Computed values

1. Si–N bond cleavage in Si(NH2)3-NH2 (silicon nitride cluster model) via acid hydrolysis with aqueous H3O⁺, 6 additional explicit H₂O, etchant at 1 mol L⁻¹, associative reaction path: r²SCAN-D4/SMD//B3LYP-D4 (remark: this method missed its lab check; ωB97M-V's Si-N barriers are far below those from measured etch rates) ΔG‡(25 °C, largest rise from reactants or any earlier minimum, incl. off-path) 42.0 kJ/mol, log10 of the pseudo-first-order Eyring rate constant per bond in s⁻¹ at 25 °C and 1 mol/L etchant 5.4
2. bare Ta(110), surface Ta atom (bonded to 10 Ta, and to 2 C and Mo of the adsorbate; level with the adsorbate-free surface's top heavy atom) beside the adsorbed product of the step Mo(CO)6 → Mo(CO)5* + CO*, coverage 0.81 per nm²: r²SCAN ΔSCF on r²SCAN+rVV10 geometries (remark: its lab check passed, but had no case like this; the product may have lower forms) BE(Ta 4f7/2) relative to the Fermi edge with single-line experimental calibration 22.10 eV, ΔEB(Ta 4f7/2) relative to the substrate line 0.54 eV, initial-state contribution to the Ta 4f7/2 core-level shift relative to the substrate peak 0.36 eV, final-state contribution to the Ta 4f7/2 core-level shift relative to the substrate peak 0.18 eV
3. bixbyite In2O3, point defect C_{O}, net magnetization 1 μB (q = +3), 0 μB (q = +2): HSE06 + one-dimensional multiphonon theory (remark: it has rearranged away from the named sites; a lower state was found; one charge is never the lowest (negative U); from an extrapolated curve; near or past the s-wave limit, so it only shows fast capture; such values missed their lab check badly, and real capture can be far faster) electron capture cross-section σn at 300 K via direct multiphonon emission, defect charge q = +3 before capture 8.6e-12 cm², electron capture cross-section σn at 150 K via direct multiphonon emission, defect charge q = +3 before capture 1.7e-11 cm², electron capture cross-section σn at 450 K via direct multiphonon emission, defect charge q = +3 before capture 5.5e-12 cm², nonradiative electron capture coefficient at 300 K, direct multiphonon emission, for a center initially in charge state +3 0.00021 cm³/s, Ea of the electron capture cross section around 300 K, defect initially in charge state +3 -0.03 eV
4. NH2 adsorbed on Ru(10-15) precovered with 1.2 dmbd per nm², 1.69 nm² cell, dmbd: 2,3-dimethylbutadiene: RPBE//rev-vdW-DF2 (remark: the same calculation in rev-vdW-DF2 missed its lab check on clean surfaces) formation energy (reference species: NH3(g), H2(g)) -0.79 eV
5. amorphous In-Zn oxide (In:Zn = 1:5), H atom (of a hydroxyl; nearest O at 1.011 and 1.69 Å; its O has Zn at 2.03 Å (which has 4 O), Zn at 2.13 Å (5 O), In at 2.19 Å (5 O)) at interstitial H (charge -1; as a hydroxyl; nearest metals Zn at 2.5 Å, Zn at 2.6 Å, Zn at 2.6 Å, Zn at 2.7 Å and In at 2.7 Å): LAK on r²SCAN geometries (remark: such values missed their lab check, which had only other elements; a learned potential made the glass; it may ionize in a larger cell; metals trap two of the electrons, and in HSE06 such forms are almost never as stable as charge +1; includes a lasting rearrangement of the glass) ²H quadrupole coupling C_Q (eQV_zz/h) 0.169 MHz, electric field gradient asymmetry parameter 0.03
6. amorphous Al2O3 with an amorphous HfO2 overlayer, O atom (bonded to 3 Al at 1.79 to 1.89 Å; 7.6 Å from the defect's centre; 2.8 Å into the amorphous Al2O3 from the interface) at interstitial H (charge -1; 2.3 Å into the amorphous HfO2 from the interface) in a stack: PBEsol ΔSCF on HSE06 geometries (remark: atoms' shifts narrowly missed their lab check; one small model of the interface) O 1s XPS peak shift toward higher binding energy from the average position inside the amorphous Al2O3 before the defect is introduced -0.33 eV, ΔE_init(O 1s) relative to the mean binding energy inside defect-free a-Al2O3 -0.37 eV, O 1s CLS, screening part (ref. mean line inside defect-free a-Al2O3) 0.04 eV
7. amorphous In-Ga-O with In:Ga = 2:1, O atom (bonded to 2 In and 1 Ga; 2.92 Å from the defect) at an O vacancy with one H 2.6 Å away (charge -1; as H on metal; the missing O was bonded to 3 In and 1 Ga; the metals nearest to the vacant site are In at 1.7 Å, Ga at 2.2 Å, In at 2.2 Å, Ga at 2.5 Å and Ga at 3.5 Å): DFT-r2SCAN (remark: such values missed their lab check; a learned potential made the glass; metals trap two of the electrons, and in HSE06 such forms are almost never as stable as charge +1) ¹⁷O quadrupole coupling constant (C_Q) 3.51 MHz, electric field gradient asymmetry parameter 0.79
8. reaction of HCl with GaCl2(H2O)–AsH2 (model compound for GaAs) that cleaves the Ga–As linkage in aqueous solution, 3 additional explicit water molecules, 1 M preassociated etchant, incoming ligand binds to the metal first: ωB97M-V/C-PCM//B3LYP-D4 (remark: this method missed its lab check; includes the metal's uptake of water; the metal may hold too few waters) relative Gibbs energy ΔG of INT2 (bond uncleaved, incoming non-water group bound to the metal, 25 °C, separated reactants as zero) -11.2 kJ/mol
9. a-In–Ga–Zn–O with cation ratio In:Ga:Zn = 1:4:1, O atom (neighbours Ga at 1.80 Å (which has 4 O), Ga at 1.92 Å (6 O), Ga at 1.93 Å (5 O)), melt-quench model no. 2, without defects, 1 eV smearing, energy calibration from the experimental ZnO peak position: LAK with a full core hole on r²SCAN geometries (remark: not checked against measurements; a learned potential made the glass) oxygen K-edge photoabsorption cross section at peak 1 of 2 0.76 Mb, O K-edge absorption cross section at the 2nd of 2 peaks 0.91 Mb
10. β-Si3N4(0001) with 6.0 F and 6.0 NH per nm², recoil ejection of SiF from the surface, kick along the outward normal to the group SiF as a whole, which has 3 Si-N bonds to the surface and whose Si lies 1.28 Å below the highest atom, 1.50 nm² cell at 0 K, one trajectory after a recoil of 21.86 eV, the departing fragment being the kicked atoms with any ligands that hung on them, less any that have broken away: r²SCAN molecular dynamics kinetic energy of the leaving fragment in the normal direction, t = 5.73 fs 19.37 eV, kinetic energy of the leaving fragment in the normal direction, t = 11.63 fs 14.99 eV, kinetic energy of the leaving fragment in the normal direction, t = 19.05 fs 10.27 eV, kinetic energy of the leaving fragment in the normal direction, t = 27.44 fs 6.91 eV, kinetic energy of the leaving fragment in the normal direction, t = 37.19 fs 4.33 eV, kinetic energy of the leaving fragment in the normal direction, t = 52.19 fs 1.95 eV
11. wurtzite AlN, Ge_{Al}-V_{Al} associate, charge 0, spin 1, about C1 symmetry, nucleus: N with 3 Al at 1.87 Å, 3.47 Å from the atom with the most spin: DD-PBE0 on HSE06 geometries isotropic ¹⁴N hfcc 13.6 MHz, nitrogen-14 anisotropic hyperfine parameter (A∥ − a)/2 17.8 MHz, ¹⁴N quadrupole coupling constant e²qQ/h 5.16 MHz, spin density integrated over the atom's Voronoi cell 0.773 electrons
12. RhSi [#62], I bound to the Rh vacancy, I coordinated by 5 Rh and 5 Si, one Si displaced from its site onto the Rh sublattice, vacancy formation energy included, I from HI with H2 as by-product, removed Rh referenced to elemental Rh: DFT-r2SCAN (remark: not checked against measurements) solution energy without ZPE correction 6.27 eV, zero-point-corrected energy of solution ΔE_sol 6.30 eV
13. gaseous Cu(dmae)2, name: bis(2-dimethylaminoethoxo)copper: binary-encounter-Bethe (BEB) theory on Hartree-Fock orbitals with an ωB97M-V threshold (remark: not checked against measurements; its ionization threshold is unsure) σ_ion (total, electron impact, 8 eV) 0.0528 Å², σ_ion (total, electron impact, 10 eV) 0.214 Å², σ_ion (total, electron impact, 12 eV) 0.969 Å², σ_ion (total, electron impact, 15 eV) 2.95 Å², σ_ion (total, electron impact, 20 eV) 8.51 Å², σ_ion (total, electron impact, 30 eV) 17.6 Å²
14. gaseous SnH(CF3), name: hydrido(trifluoromethyl)tin: G0W0@ωB97X-D3(BJ)//ωB97X-D3(BJ) (remark: not checked against measurements) EB of occupied level 2 (numbered from the HOMO, degenerate levels grouped) 11.2 eV, EB of occupied level 3 (numbered from the HOMO, degenerate levels grouped) 14.7 eV, EB of occupied level 4 (numbered from the HOMO, degenerate levels grouped) 15.3 eV, EB of occupied level 5 (numbered from the HOMO, degenerate levels grouped) 15.6 eV, EB of occupied level 6 (numbered from the HOMO, degenerate levels grouped) 16.3 eV, EB of occupied level 7 (numbered from the HOMO, degenerate levels grouped) 19.2 eV
15. RuCl4 adsorbed on Ru/Si-terminated CsCl-type RuSi(110) precovered with 4.1 N(CH3)2 per nm², 0.97 nm² cell: rev-vdW-DF2 (remark: this method missed its lab check on clean surfaces; the surface itself rearranges; the layer rearranges into a higher form than its reference, and a lower one may exist; an adsorbed state may be short-lived) adsorption energy (negative values indicate binding) -1.62 eV, shift in adsorption energy vs. the clean surface (positive if weaker) 2.73 eV
16. CaMgSi2O6 (amorphous), reaction Mg-O + HF → Mg-F + H-O of one molecule with one Mg-O bond, minimum from a search over such bonds: rev-vdW-DF2 on r²SCAN+rVV10 geometries (remark: the same calculation in r2SCAN+rVV10 missed its lab check on reaction energies; a learned potential made the glass; the search is unsure in glasses with a metal; the attacked bond doesn't fully break) product-state energy with the free molecule plus empty glass as the zero of energy (negative = more stable) -1.57 eV
17. Pt [#225], substitutional Ru on the Pt site at the maximum of the generalized stacking fault energy (GSFE) curve for 1/6[11-2] slip on the (111) plane: DFT-r2SCAN (remark: not checked against measurements; this method probably overstates the magnetism) E_seg at the site nearest the fault plane, negative for binding 0.013 eV, E_seg at the most stable site near the fault, negative for binding -0.026 eV, Δγ per 1% of sites (dilute random solution estimate) -2.1 mJ/m²
18. cubic GaAs, C_{As}-V_{As} associate, net magnetization 1 μB (q = -1), 0 μB (q = -2): HISS (remark: one charge is never the lowest (negative U); the pair isn't bound at some charges; such values missed their lab check) energy released on relaxing charge state -1 from the equilibrium geometry of charge state -2 to its own 0.91 eV, energy released on relaxing charge state -2 from the equilibrium geometry of charge state -1 to its own 0.45 eV
19. a-In–Ga–Zn–O with cation ratio In:Ga:Zn = 2:1:3, O atom (bonded to 3 In and 1 Zn; 3.21 Å from the defect) at an O vacancy holding one H (charge -1; as H on metal; the missing O was bonded to 2 In, 1 Ga and 1 Zn; nearest metals In at 2.0 Å, In at 2.2 Å, Zn at 2.5 Å, Ga at 3.0 Å and Zn at 3.1 Å): DFT-r2SCAN (remark: not checked against measurements; a learned potential made the glass; metals trap two of the electrons, and in HSE06 such forms are almost never as stable as charge +1; without the cell's charged background, about 0.2 eV higher per unit of positive charge; with the core hole its sign may differ) initial-state O 1s core-level binding energy shift relative to the O average in the defect-free film 0.44 eV, defect-induced initial-state shift in the O 1s binding energy of the same atom 0.07 eV
20. amorphous In-Zn-O with In:Zn = 1:1, O atom (bonded to 3 In and 1 Zn; 2.71 Å from the defect) at an O vacancy holding two H (charge +2; as one H on metal and a hydroxyl; the missing O was bonded to 2 In and 2 Zn; nearest metals Zn at 1.9 Å, In at 2.1 Å, Zn at 2.6 Å, In at 3.0 Å and In at 3.6 Å): HSE06 on r²SCAN geometries (remark: such values missed their lab check; a learned potential made the glass) ¹⁷O quadrupole coupling constant (C_Q) -1.28 MHz
21. a-In–Ga–Zn–O with cation ratio In:Ga:Zn = 4:2:3, O atom (of those within 4 Å) whose 1s level changes most at an O vacancy holding two H (charge 0): LAK on r²SCAN geometries (remark: such values missed their lab check; a learned potential made the glass) 6-site mean of the magnitude of C_Q = eQV_zz/h for O-17 3.42 MHz, lower end of the range of ¹⁷O C_Q magnitudes across 6 sites 1.55 MHz, 6-site maximum of the magnitude of C_Q = eQV_zz/h for O-17 5.17 MHz, SD (1σ) of abs(C_Q) for ¹⁷O over 6 sites 1.69 MHz
22. 6-cation-layer free-standing (10-10) slab of hexagonal wurtzite ZnO (P63mc), dopants in the surface cation layer: 1 Mg for Zn in a bare 2×1 cell of 34 Å²: PBEsol on r²SCAN+rVV10 geometries (remark: not checked against measurements) solution energy (taking up rock-salt MgO and giving off wurtzite ZnO) 0.222 eV per Mg, vacuum-level step change ΔΔE_vac (doped minus undoped, dopant side minus opposite side) 0.01 eV
23. beta-SiC, point defect Au_{C}, q = +2, S = 1/2, n_def = 1 × 10²⁰ cm⁻³, no scattering by free electrons or holes: r²SCAN + T-matrix and Boltzmann transport (remark: this method missed its lab check on dopants that give free carriers; the defect's scattering is probably a little low; leaves out scattering by the defect's spin or reorientation; may not be converged in the phonon mesh; rough, as its electronic state depends on the k-points; its structure depends on the supercell's size) kL (T = 200 K) 149 W/mK, kL (T = 400 K) 117 W/mK, kL (T = 600 K) 92.7 W/mK
24. interstitial oxygen near the interface between amorphous HfO2 and monolayer WSe2, 6.8 Å into the amorphous HfO2 from interface 2, bonded to 2 Hf + 1 O at charge 0, bonded to 3 Hf at charge -2, Fermi level at the VBM of monolayer WSe2, against O2 molecules: HISS (remark: one site in one model; not checked against measurements) defect formation energy in charge state 0 0.93 eV
25. CH2OH adsorbed on Mo(110) precovered with 7.1 CO per nm², 1.12 nm² cell: rev-vdW-DF2 closest C(ads)–Mo(surf) contact 2.26 angstrom, closest O(ads)–Mo(surf) contact 2.22 angstrom, longest C-H bond length in the adsorbate 1.13 angstrom, carbon–oxygen bond length in the adsorbate 1.46 angstrom, oxygen–hydrogen bond length in the adsorbate 0.98 angstrom
26. AlOs [#221], isolated [100] wire in vacuum, 0.83 nm in diameter,, Al6Os6 per period, 12 atoms in total: PBEsol on rescaled r²SCAN geometries (remark: functionals differ widely on its moments; its moments gain little, and may vanish with more k-points) density of states at the Fermi level 0.923 states/(eV atom)
27. monoclinic ZrO2 [P21/c], Ga on Zr's site next to a vacancy of O, charge -2, spin 1/2, on the O site with 3 Zr at a mean 2.09 Å, about C1 symmetry, nucleus: O with 4 Zr at 2.14 to 2.28 Å, 2.21 Å from the atom with the most spin: r²SCAN on HSE06 geometries (remark: in a test radical the isotropic part was over 25% off the all-electron value) ¹⁷O isotropic hyperfine coupling constant -4.53 MHz, anisotropic part b of the ¹⁷O hyperfine interaction (A∥ = a_iso + 2b) -5.82 MHz
28. H loss from adsorbed CH3OH to give CH2OH* and H* on Rh(211) after preadsorption of 1.7 C5H5 per nm², A = 1.78 nm²: r²SCAN+rVV10//rev-vdW-DF2 (remark: not checked against measurements; the search may have missed a lower arrangement of the layer; the slab's lower magnetic state isn't used) reaction energy with each species adsorbed separately -0.49 eV
29. aqueous acid attack by H3O⁺ on cluster-modeled ScN (Sc(OH)2(H2O)-NHSc(OH)2(H2O)) with hydrolytic Sc-N bond rupture, microsolvated by 3 additional H2O, c(etchant) = 1 mol/L, bond hydrolysis: LC-ωPBE-D3(BJ)/SMD//B3LYP-D4 (remark: this method missed its lab check; the metal has fewer neighbors than in many solids, so may react far more easily than its film; the metal may hold too few waters; ωB97M-V's barriers on metals are below measured ones; forms with a further bridge, which can be much lower, were left out) Gibbs free energy of activation ΔG‡ at 25 °C for the greatest climb from the reactants or any previously reached minimum 53.7 kJ/mol, log10 of the pseudo-first-order Eyring rate constant per bond in s⁻¹ at 25 °C and 1 mol/L etchant 3.4
30. crystalline Si3Ge (P-4m2) with 1.9×10²⁰ cm⁻³ of As impurities at 0.521% Si-site occupancy, chemically ordered alloy, neutral supercell dopants, site coordinated by 2 Si + 2 Ge, host r2SCAN lattice constants, mm2 site symmetry, SOC neglected: TASK on r²SCAN geometries (remark: the same calculation in HSE06 missed its lab check; another form is close in energy, and other methods may prefer it; the sampled k-points may miss some valleys) EF − EV 1.003 eV, optical m* for n-type carriers 0.455 m_0, unscreened Drude plasma energy 0.755 eV
31. MgO [#225], point defect Mn_{Mg}, net magnetization 3 μB (q = +2), 4 μB (q = +1): HISS + one-dimensional multiphonon theory with HSE06 coupling (remark: other routes probably dominate; such values missed their lab check badly, and real capture can be far faster) direct NMP hole capture cross section, 300 K, charge state +1 1.3e-22 cm²
32. GaSb [#216], uniaxial deformation normal to the (111) planes, Poisson effect suppressed: DFT-r2SCAN ρv² of the slowest elastic wave at 15% elongation 4.1 GPa